- KBrF6 (R-3m): SevenNet-l3i5 (machine-learned potential) ΔH_f -1.6 eV atom⁻¹